With r2SCAN+rVV10, we obtain for the etch step (*Si)3Si• + NF3(g) → (*Si)3SiF + NF2(g) (the dangling bond taking F from NF3) on Si(111) with a single hydrogen atom chemisorbed on each first-layer silicon atom (1.15 nm² supercell) (remark: its k-points omit Γ, so the gap may be too wide) a vacuum-aligned HOMO level of the starting slab of -5.06 eV, a slab LUMO energy vs. vacuum before the reaction step of -3.96 eV and an E_HOMO − E_vac of the slab (after the step, any gaseous product desorbed) of -5.25 eV.

With r2SCAN+rVV10, we obtain for the initially bare monoclinic ZrO2 (-111) surface at a HF coverage of 0.8 nm⁻² (surface unit cell of 1.33 nm²) a VBM position of the slab on the absolute vacuum scale of -6.76 eV and an E_LUMO − E_vac of the slab of -2.65 eV.

Calculations on the etch step (*C)3SiH + HF(g) + HF(g) → (*C)3SiF + HF(g) + H2(g) (HF replacing H, with a second HF as the proton's relay) on 4H-SiC(0001), with one H on each top Si atom (0.98 nm² cell) with r2SCAN+rVV10 (remark: on the hexagonally stacked one of this polytype's two terraces) yield a vacuum-aligned HOMO level of the starting slab of -6.13 eV, a slab LUMO energy vs. vacuum before the reaction step of -3.29 eV and a dipole change Δμ per cell along the outward surface normal (TS minus starting surface) of -0.04 e Å.

Calculations on the etch step (*O)2SiF2 + NH3(g) → (*O)SiF2(NH2) + *OH (NH3 breaking the Si-O back bond; once the site has reacted with 1 HF) on (101) surface of α-cristobalite SiO2 with a single-silanol density of 4.9 nm⁻² (1.63 nm² supercell) with r2SCAN+rVV10 yield a vacuum-aligned HOMO level of the starting slab of -8.20 eV, a slab LUMO energy vs. vacuum before the reaction step of -1.59 eV and a dipole change Δμ per cell along the outward surface normal (TS minus starting surface) of 0.24 e Å.

With HSE06//r2SCAN+rVV10, we obtain for Si0.5Ge0.5(100)-(2×1) bearing one H on each dimer atom, following adsorption of 2.4 HCl per square nanometre (surface unit cell of 1.23 nm²) (remark: a rebuilt layer, which a real surface needn't reach; one random arrangement of the alloy; r2SCAN+rVV10 missed its lab check on level shifts) a VBM position of the slab on the absolute vacuum scale of -5.63 eV and an E_LUMO − E_vac of the slab of -3.63 eV.

With r2SCAN+rVV10, we obtain for the etch step (*N)3Si(NH2) + HCl(g) → (*N)3SiCl + NH3(g) (HCl replacing NH2) on amorphous Si3N4 surface terminated with 4.3 NH2 and 4.3 NH per nm² (Si site with initial Si-N bond lengths of 1.73, 1.73, 1.79 and 1.79 Å, cleavage of the 1.73 Å bond, 1.16 nm² surface cell) (remark: one patch of a glass that a learned potential made; one site of one small amorphous model; the surface is metastable, as it has a lower form) a vacuum-aligned HOMO level of the starting slab of -4.52 eV and a slab LUMO energy vs. vacuum before the reaction step of -0.78 eV.

With r2SCAN+rVV10, we obtain for a full inhibitor layer of benzotriazole (bound by benzotriazole + OH* → C6H4N3* + H2O) on non-crystalline Al2O3 with 7.2 surface OH groups per square nanometer (supercell area 1.11 nm², surface density 3.6 molecules per nm²) (remark: one patch of a glass that a learned potential made; the slab has a lower form) a highest occupied Kohn-Sham eigenvalue of the slab, measured from the vacuum level of -5.61 eV and an E_CBM − E_vac of the slab of -2.43 eV.

With r2SCAN+rVV10, we obtain for the etch step (*Ge)(*GeH)2GeH + HF(g) → (*Ge)(*GeH)2GeF + H2(g) (HF replacing H) on Ge(110) with a single hydrogen atom chemisorbed on each first-layer germanium atom (1.36 nm² supercell) (remark: its k-points omit Γ, so the gap may be too wide) a vacuum-aligned HOMO level of the starting slab of -4.97 eV, a slab LUMO energy vs. vacuum before the reaction step of -2.84 eV and an E_HOMO − E_vac of the slab (after the step, any gaseous product desorbed) of -5.18 eV.

Calculations on the reaction SiH4(g) → SiH3* + H* (dissociative adsorption; SiH3 goes to the Al adatom and H to the Al rest atom) at an adatom and the nearest rest atom (bare Al and bare Al) on clean AlN(0001)-2×2 with Al adatoms (1.00 nm² cell) with r2SCAN+rVV10 (remark: its k-points omit Γ, so the gap may be too wide) yield a vacuum-referenced highest occupied level of the unreacted slab of -4.51 eV and an energy of the slab's lowest unoccupied state relative to the vacuum level before reaction of -3.00 eV.

Calculations on an inhibitor layer of bis(dimethylamino)dimethylsilane (bound by SiMe2(NMe2)2 + H* → SiC4H12N* + C2H7N) on non-crystalline HfO2 with 6.7 surface OH groups per square nanometer (supercell area 1.19 nm², surface density 0.8 molecules per nm²) with r2SCAN+rVV10 (remark: one patch of a glass that a learned potential made; sensitive to the site) yield a highest occupied Kohn-Sham eigenvalue of the slab, measured from the vacuum level of -5.47 eV and an E_CBM − E_vac of the slab of -1.17 eV.